formula & space group & system & method & remark & result & measured \\
\hline
InGaAl4N6 & Cm, No. 8 & - & PET-MAD-S 1.6 (machine-learned potential) & - & average volume per atom 11.4 Å3/atom & - \\
δ-AuSn & - & - & PBEsol & - & lattice constant a 4.336 angstrom; length of lattice vector c 5.538 angstrom; mass per unit volume 11.63 g/cm^3; average nearest-neighbor distance 2.815 angstrom & a = 4.322, c = 5.523 Å (NiAs type, 298 K), density 11.6 g/cm³ (NiAs type) \\
Au2GaAlO4 & P-3m1, No. 164 & - & SevenNet-l3i5 (machine-learned potential) & - & elastic constant C44 35.46 GPa & - \\
cubic Li3Bi & Fm-3m & +2.4% biaxial strain in the (001) plane & PBEsol & doubtful: the gap is so narrow that the bands may be inverted & effective mass of electrons 0.37 m₀ & - \\
Nb2AsP & Imm2 & - & PET-OMAD-S (machine-learned potential) & - & lowest ω_opt(Γ) (< 0 if imaginary) 149.9 cm^-1 & - \\
Ga2Ge4O11 & P-1, No. 2 & lattice parameters set to In2Ge4O11 values & PBE0@PBE & - & theoretical smallest valence-to-conduction band gap at the same k-point 4.211 eV & - \\
W4Se3Te5 & Pm, No. 6 & - & PBE & doubtful & hole effective mass (harmonic mean over directions) 1.063 m₀ & - \\
MgCdZn2S4 & P3m1, No. 156 & +0.75% uniaxial deformation along [11-20] & PBE & - & theoretical smallest valence-to-conduction band gap at the same k-point 1.567 eV & - \\